DFT results

PBEsol predicts that LiZr₂ON₂ (I4/mmm) has a ρ(300 K) for 8 nm × 8 nm wire of 30.9 μΩ cm. r²SCAN predicts that HoAl₃ (R3̄m) has a width of the hyperbolic energy window of 0.00 eV, a CIELAB chroma C*_ab of 1, a CIE 1976 lightness (L*) of 82, an a* (CIE 1976 L*a*b*) of 1, a b* of 0.0 and a smallest principal plasma frequency ħω_p of 3.91 eV. r²SCAN predicts that Mg6HfN2 (P-3m1) has an intrinsic resistivity at 300 K of 10.9 μΩ cm. r2SCAN+U gives KNaMo2O4 (P63/mmc) a minimum zone-centre optical phonon frequency over the two magnetic orderings of 43 cm-1 and a spin-phonon shift Δω_s-ph at q = 0 of 17 cm-1.